Calculated properties

ZnMgSrGe₂(100) surface (No. 119), 10.9 Å film by HSE → calculated electronic band gap 0.00 eV
SrMg2Pt (R3m) by HISS → calculated electronic band gap 0.00 eV